Computed values

| Formula | Symmetry | Functional | Result |
|---|---|---|---|
| rhombohedral In22 Mg1 S48 Sc8 Tc1 | R3 | HSE06 | calculated band gap E_g 1.98 eV |
| Co5Ni2Pt5 | P4/mmm | r2SCAN | highest magnetic moment on any atom 2.19 μ_B; J_s 1.02 T; absolute value of the spin polarization at E_F 65 %; energy by which FM order is favored over the best competing order 18 meV per magnetic atom |
| V14Mo14O76Te | R3 | HSE06 | calculated minimum direct band gap 1.36 eV; calculated E_g^SOC 1.18 eV |
| tetragonal Cu5 Li4 Na1 Te5 | I-4 | r2SCAN+rVV10 | calculated band gap E_g 1.42 eV |